r2SCAN predicts that Zn2PN3 (space group Cmc21) (-1% uniaxial strain along [100]) has a longest distance from P to its first shell of neighbours of 1.723 Å and a mean transverse strain of 0.254 %.
PBEsol predicts that SrTaP₂O₈ (space group C2/m, No. 12) (-2% (001) biaxial strain) has a longest distance from P to its first shell of neighbours of 1.559 Å and a strain normal to the (001) plane of 2.203 %.
r2SCAN gives alpha-tungsten diphosphide (+1.5% (100) biaxial strain) a longest distance from P to its first shell of neighbours of 2.758 Å and a strain normal to the (100) plane of -0.826 %.
r2SCAN gives ordered InP₀.₈Sb₀.₂ (space group Cm, No. 8) (uniaxial strain ε = +2% along [100]) a longest distance from P to its first shell of neighbours of 2.608 Å and a mean transverse strain of -0.460 %.
HSE06 predicts that AlB₂P₂As (space group Imm2, No. 44) has a longest distance from P to its first shell of neighbours of 2.038 Å.
r2SCAN predicts that InAl7N5AsP2 (space group Pm) (+1% uniaxial strain along [010]) has a longest distance from P to its first shell of neighbours of 2.404 Å.
HSE06 gives KNa₂P (space group Pmmn, No. 59) (+1.5% (001) biaxial strain) a longest distance from P to its first shell of neighbours of 2.979 Å and a strain normal to the (001) plane of -1.848 %.
HSE06 gives Ga₂Al₃P₄As (space group Imm2, No. 44) a longest distance from P to its first shell of neighbours of 2.379 Å.